{"formula": "Ti5Rh6Au", "sg": "Immm", "xc": "DFT (r2SCAN)", "nearest-neighbour bond length d(Ti–Rh) [Å]": 2.57, "nearest-neighbour bond length d(Ti–Au) [Å]": 2.80}
{"formula": "tetragonal MgPdPt4Sb", "sg": "P4/mmm", "xc": "DFT (r2SCAN)", "E_form [eV per atom]": -0.53}
{"formula": "Na4MnSbO6", "sg": "P1", "xc": "r2SCAN+U", "E_form [eV per atom]": -1.95}
{"formula": "Ba2AuGe", "sg": "Cmcm", "xc": "DFT (r2SCAN)", "stiffness coefficient c44 [GPa]": 7.0, "stiffness coefficient c55 [GPa]": 31.3, "stiffness coefficient c66 [GPa]": 11.5}
{"formula": "tetragonal Y5AlTe4", "sg": "I4/m", "xc": "r2SCAN+rVV10", "imaginary part of the dielectric constant due to interband transitions at 3 eV": 5.5, "imaginary part of the dielectric constant due to interband transitions at 5 eV": 7.4}
{"formula": "hexagonal Hf2Zr3Sb3", "sg": "P6_3/mcm", "case": "121Sb Mössbauer spectrum", "xc": "DFT (r2SCAN)", "chemical isomer shift of antimony with respect to InSb [mm/s]": 2.29, "eQV_zz(Sb) [mm/s]": -2.98, "V_zz at the Sb nucleus [×10²¹ V/m²]": 6.79, "EFG asymmetry (Sb)": 0.45}
{"formula": "tetragonal La2Au4Ga3Ge", "sg": "P-4m2", "xc": "DFT (r2SCAN)", "number of 4s electrons per gallium atom in filled states": 1.3, "band center ε_4s − E_F of occupied Ga states [eV]": -6.56, "number of 4p electrons per gallium atom in filled states": 2.3, "band center ε_4p − E_F of occupied Ga states [eV]": -3.06, "number of 4s electrons per germanium atom in filled states": 1.5, "band center ε_4s − E_F of occupied Ge states [eV]": -8.77}
{"formula": "orthorhombic YMnInS3", "sg": "Pnma", "xc": "DFT (r2SCAN)", "electron DOS mass m_de [m0]": 1.0, "effective density of states in the conduction band at 300 K [cm⁻³]": 2.6e+19, "energy offset of the next same-spin conduction band [eV]": 0.05, "m_h* [m0]": 2.4, "effective hole mass for density of states calculations [m0]": 5.1, "N_v at 300 K [cm⁻³]": 2.9e+20}
{"formula": "tetragonal YScZn6", "sg": "P4/mmm", "xc": "DFT (r2SCAN)", "nearest-neighbour bond length d(Sc–Zn) [Å]": 2.73, "shortest Zn–Zn distance [Å]": 2.73, "nearest-neighbour bond length d(Y–Zn) [Å]": 2.85}
{"formula": "alpha-NaOH", "xc": "hybrid DFT (HSE06)", "computed band gap E_g [eV]": 4.92}
{"formula": "orthorhombic MgB12C2", "xc": "DFT (r2SCAN)", "electron effective mass along b [m0]": 0.33, "electron mass parallel to the a-axis [m0]": 0.80, "conduction-band effective mass along c [m0]": 0.94}
{"formula": "hexagonal HfTaCAs", "sg": "P6_3mc", "xc": "DFT (r2SCAN)", "unscreened free-carrier plasma energy ħω_p [eV]": 2.92, "minimum unscreened ħω_p over polarizations [eV]": 2.71, "lowest plasmon energy [eV]": 21.22, "plasmonic figure of merit −ε′/ε″ at 633 nm": 0.02, "solar absorptance of an opaque sample [%]": 46, "fraction of daylight transmitted by a 10-nm-thick film [%]": 29}
{"formula": "monoclinic La2FePdO6", "sg": "C2/m", "xc": "r2SCAN + SOC", "anisotropy constant K [MJ/m³]": 0.057, "E_MAE [meV per magnetic atom]": 0.045, "spin magnetization μ₀M [T]": 0.37}
{"formula": "CaMgGeCl6", "sg": "P42nm", "xc": "r2SCAN+rVV10 shifted to the HSE06 gap", "refractive index extrapolated to infinite wavelength": 1.89, "electronic dielectric constant": 3.55, "n at 589 nm": 1.94, "long-wavelength birefringence": 0.035, "Δn(589 nm)": 0.035, "Abbe coefficient": 24}
{"formula": "monoclinic TiV2Pd8", "sg": "C2/m", "xc": "DFT (r2SCAN)", "titanium 3d density of states at the Fermi energy per eV per titanium atom": 0.91, "vanadium 3d density of states at the Fermi energy per eV per vanadium atom": 1.68, "palladium 4d density of states at the Fermi energy per eV per palladium atom": 0.34}
{"formula": "orthorhombic Sr2Ga2F10·H2O", "sg": "Cmce", "xc": "DFT (r2SCAN)", "hull distance [meV per atom]": 0.0, "E_coh [eV per atom]": 4.59, "density [g/cm³]": 4.26}
{"formula": "orthorhombic HfWSi", "sg": "Pnma", "xc": "DFT (r2SCAN)", "imaginary part of the dielectric constant due to interband transitions at 3 eV": 15, "imaginary part of the dielectric constant due to interband transitions at 5 eV": 11}
{"formula": "orthorhombic Ti3Ta2B6", "sg": "Cmmm", "xc": "DFT (r2SCAN)", "cell volume per atom [Å3/atom]": 10.2}
{"formula": "monoclinic Ca2CuGe", "sg": "P2_1/m", "xc": "DFT (r2SCAN)", "number of 3d electrons per copper atom in filled states": 9.8, "band center ε_3d − E_F of occupied Cu states [eV]": -2.99, "number of 4s electrons per germanium atom in filled states": 1.7, "band center ε_4s − E_F of occupied Ge states [eV]": -8.29, "number of 4p electrons per germanium atom in filled states": 4.2, "band center ε_4p − E_F of occupied Ge states [eV]": -1.95}
{"formula": "monoclinic CaV2O4", "sg": "P2_1/c", "xc": "r2SCAN+U", "stiffness coefficient c46 [GPa]": -3.1}
{"formula": "rhombohedral Y2Zn16Al", "sg": "R3m", "xc": "DFT (r2SCAN)", "mean imaginary part of the interband dielectric function from 800 to 2500 nm": 45}
{"formula": "rhombohedral K4SrCl6", "sg": "R-3c", "xc": "r2SCAN+rVV10", "number of 3p electrons per potassium atom in filled states": 6.0, "occupied K 3p band center relative to the valence band maximum [eV]": -11.20, "number of 3p electrons per chlorine atom in filled states": 5.8, "occupied Cl 3p band center relative to the valence band maximum [eV]": -0.72}
{"formula": "Rh2In3", "sg": "P-3m1", "xc": "DFT (r2SCAN)", "bare plasma frequency ω_pl [eV]": 5.60, "√⟨v_F²⟩ [×10⁵ m/s]": 5.97, "product of resistivity and mean free path [×10⁻¹⁶ Ω m²]": 10.1, "ħω_p,min [eV]": 5.12, "ω_p,max [eV]": 5.82, "ρλ product along the best axis [×10⁻¹⁶ Ω m²]": 9.19}
{"formula": "Pr2WN4", "sg": "Fddd", "xc": "r2SCAN shifted to the HSE06 gap", "refractive index extrapolated to infinite wavelength": 2.55, "electronic dielectric constant": 6.49, "n at 589 nm": 2.71, "long-wavelength birefringence": 0.110, "Δn(589 nm)": 0.121, "lowest photon energy with direct absorption coefficient α_dir ≥ 1 μm⁻¹ [eV]": 2.55}